Simulation summary

HSE06 hybrid DFT predicts that In2TlK3Cl6 [C2/m, no. 12] has a calculated band gap of 3.91 eV.
r2SCAN+U predicts that VZnP2O7 [P21/c, no. 14] has a volume of 11.2 Å³ per atom.
r2SCAN meta-GGA gives Zr4CaS8 [R-3m, no. 166] a shear modulus of 32.1 GPa, a Young's modulus of 77.9 GPa, a Poisson ratio of 0.21, a density of 3.57 g/cm³, a hydrostatic bulk modulus of 40.0 GPa and a universal anisotropy index of 1.5.
r2SCAN meta-GGA predicts that PdZn2In [Cmcm] has a nearest neighbours (Pd–Zn) of 2.64 Å and a nearest neighbours (Pd–In) of 2.69 Å.
r2SCAN+rVV10 gives Pu3ScK4S8 [R-3m, no. 166] an electrons per atom (filled shells, K 3p) of 6.0, a band centre from the valence band top (filled shells, K 3p) of -14.32 eV, an electrons per atom (filled shells, Sc 3d) of 1.5, an electrons per atom (filled shells, Pu 6d) of 2.0, an electrons per atom (filled shells, Pu 5f) of 5.3 and a band centre from the valence band top (filled shells, Pu 5f) of -0.78 eV.
r2SCAN+rVV10 gives C15H10F2N2O5 [Pc, no. 7] an energy above hull of 368 meV/atom, a cohesive energy of 5.16 eV/atom and a density of 1.74 g/cm³.
r2SCAN meta-GGA gives RbHP2O6 [C2/c, no. 15] a quadrupole coupling size (H) of 0.040 MHz, a highest NQR line (H) of 0.034 MHz, a field gradient Vzz (P) of -7.90 ×10²¹ V/m² and a field gradient's asymmetry (P) of 0.49.
r2SCAN meta-GGA gives Na4U3HfN8 [R-3m] an electrons per atom (filled shells, U 6d) of 1.9, a band centre from the valence band top (filled shells, U 6d) of -3.78 eV, an electrons per atom (filled shells, U 5f) of 2.6, a band centre from the valence band top (filled shells, U 5f) of -1.88 eV, an electrons per atom (filled shells, Hf 5d) of 1.9 and a band centre from the valence band top (filled shells, Hf 5d) of -3.41 eV.